First-principles data

Crystal & Space group & Case & Functional & Remark & Result \\
\hline
hexagonal Ti & P6_3/mmc, No. 194 & freestanding 1.27-nm-thick (10-10)-oriented thin film, 10 atomic layers thick, outermost Ti layer on each side 0.85 Å from the subsurface layer before relaxation & DFT-r2SCAN & not checked against measurements; magnetic here, unlike the bulk, perhaps spuriously & per-atom excess energy E_exc vs. bulk (0 K) 0.362 eV/atom; energy relative to bulk, normalised to the nominal surface area (T = 0 K) 2.13 J/m^2 \\
VSi2 & P6222 & free-standing 1.9 nm thick (0001) film, 9 atomic layers & RPBE on rescaled r²SCAN geometries & not checked against measurements & per-atom excess energy E_exc vs. bulk (0 K) 0.163 eV/atom; energy relative to bulk, normalised to the nominal surface area (T = 0 K) 1.93 J/m^2 \\
orthorhombic HfSi2 & Cmcm, No. 63 & freestanding [100]-oriented nanowire, 0.82 nm in diameter,, 12-atom Hf4Si8 repeat unit & DFT-r2SCAN & not checked against measurements; partly reconstructed from the ideal cut & per-atom excess energy E_exc vs. bulk (0 K) 1.013 eV/atom; energy relative to bulk, normalised to the nominal surface area (T = 0 K) 2.06 J/m^2 \\
RuSi & Pm-3m & free-standing 1.44 nm thick (110) film, 7 atomic layers & RPBE on rescaled r²SCAN geometries & not checked against measurements & per-atom excess energy E_exc vs. bulk (0 K) 0.158 eV/atom; energy relative to bulk, normalised to the nominal surface area (T = 0 K) 1.44 J/m^2 \\
Re & P63/mmc & free-standing 0.48 nm thick (10-10) film, 4 atomic layers, both faces Re-terminated and cut 0.80 Å above the next layer & RPBE on rescaled r²SCAN geometries & not checked against measurements & per-atom excess energy E_exc vs. bulk (0 K) 1.049 eV/atom; energy relative to bulk, normalised to the nominal surface area (T = 0 K) 2.68 J/m^2 \\
tetragonal Ta2Si & I4/mcm, No. 140 & freestanding [100]-oriented nanowire, 0.83 nm in diameter,, 21-atom Ta14Si7 repeat unit & RPBE on rescaled r²SCAN geometries & not checked against measurements & per-atom excess energy E_exc vs. bulk (0 K) 1.253 eV/atom; energy relative to bulk, normalised to the nominal surface area (T = 0 K) 2.56 J/m^2 \\
cubic TaN & Fm-3m, No. 225 & freestanding 2.2-nm-thick (100)-oriented thin film, 10-atomic-layer-thick film & PBEsol on rescaled r²SCAN geometries & not checked against measurements & per-atom excess energy E_exc vs. bulk (0 K) 0.045 eV/atom; energy relative to bulk, normalised to the nominal surface area (T = 0 K) 0.76 J/m^2 \\
TiSi2 & Cmcm & free-standing 0.8 nm thick (110) film, 14 atomic layers, both faces Si-terminated and cut 0.40 Å above the next Si layer & PBEsol on rescaled r²SCAN geometries & not checked against measurements & per-atom excess energy E_exc vs. bulk (0 K, extra atoms vs. diamond Si) 0.421 eV/atom; E_excess/A_nominal at 0 K (surplus atoms vs. diamond Si) 1.92 J/m^2 \\
cubic PtAl2 & Fm-3m, No. 225 & freestanding [110]-oriented nanowire, 1.46 nm in diameter,, 41-atom Al27Pt14 repeat unit & PBEsol on rescaled r²SCAN geometries & not checked against measurements & per-atom excess energy E_exc vs. bulk (0 K, extra atoms vs. Pt metal) 0.431 eV/atom; 0 K surface excess energy per nominal area with a metallic Pt reservoir for off-stoichiometric atoms 1.48 J/m^2 \\
hexagonal NbSi2 & P6_222, No. 180 & freestanding [2-1-10]-oriented nanowire, 0.59 nm in diameter,, 9-atom Nb3Si6 repeat unit & DFT-r2SCAN & not checked against measurements; partly reconstructed from the ideal cut; magnetic here, unlike the bulk, perhaps spuriously & per-atom excess energy E_exc vs. bulk (0 K) 1.286 eV/atom; energy relative to bulk, normalised to the nominal surface area (T = 0 K) 2.08 J/m^2 \\
cubic OsAl & Pm-3m, No. 221 & freestanding 0.78-nm-thick (111)-oriented thin film, 9-atomic-layer slab with two Al-terminated surfaces & DFT-r2SCAN & not checked against measurements & per-atom excess energy E_exc vs. bulk (0 K, extra atoms vs. Al metal) 0.480 eV/atom; 0 K surface excess energy per nominal area with a metallic Al reservoir for off-stoichiometric atoms 2.22 J/m^2 \\
hexagonal WC & P-6m2, No. 187 & freestanding [10-10]-oriented nanowire, 1.49 nm in diameter,, 84-atom W42C42 repeat unit & RPBE on rescaled r²SCAN geometries & not checked against measurements & per-atom excess energy E_exc vs. bulk (0 K) 0.694 eV/atom; energy relative to bulk, normalised to the nominal surface area (T = 0 K) 3.90 J/m^2 \\
cubic OsSi & Pm-3m, No. 221 & freestanding [110]-oriented nanowire, 0.97 nm in diameter,, 24-atom Os12Si12 repeat unit & PBEsol on rescaled r²SCAN geometries & not checked against measurements & per-atom excess energy E_exc vs. bulk (0 K) 0.892 eV/atom; energy relative to bulk, normalised to the nominal surface area (T = 0 K) 2.72 J/m^2 \\
hexagonal Al3Ir & P6_3/mmc, No. 194 & freestanding [2-1-10]-oriented nanowire, 0.43 nm in diameter,, 4-atom Al3Ir repeat unit & RPBE on rescaled r²SCAN geometries & not checked against measurements; run without spin, though it may be magnetic & per-atom excess energy E_exc vs. bulk (0 K) 1.464 eV/atom; energy relative to bulk, normalised to the nominal surface area (T = 0 K) 1.60 J/m^2 \\
ZrSi2 & Cmcm & free-standing 0.84 nm diameter [001] nanowire, 12 atoms per repeat, as Zr4Si8 & PBEsol on rescaled r²SCAN geometries & not checked against measurements & per-atom excess energy E_exc vs. bulk (0 K) 1.072 eV/atom; energy relative to bulk, normalised to the nominal surface area (T = 0 K) 2.18 J/m^2 \\
cubic Nb3Al & Pm-3n, No. 223 & freestanding 0.64-nm-thick (110)-oriented thin film, atomic layers: 7, termination: Nb on Al (both surfaces), as-cut outer layer spacing: 0.92 Å & PBEsol on rescaled r²SCAN geometries & not checked against measurements & per-atom excess energy E_exc vs. bulk (0 K, extra atoms vs. Al metal) 0.723 eV/atom; 0 K surface excess energy per nominal area with a metallic Al reservoir for off-stoichiometric atoms 2.15 J/m^2 \\